Cs3OCl [P63/mmc] | r2SCAN meta-GGA | density 4.11 g/cm³ | energy above competing phases 13 meV/atom | cohesive energy 2.82 eV/atom
Be$_{2}$Ge$_{2}$AsP$_{3}$ [C2, No. 5] | AFQMC on the volume (with the RPA's size correction) | bulk modulus by AFQMC 93.9 GPa | volume by AFQMC 17.86 Å³ per atom | correction by AFQMC to the volume -0.9 %
Sc$_{3}$Sb$_{2}$S(10$\bar{1}$3) surface [P$\bar{3}$m1, No. 164] | r2SCAN meta-GGA | work function 3.6 eV
SiSe [Pnma] | r2SCAN meta-GGA | shear modulus 18 GPa | Young's modulus 42 GPa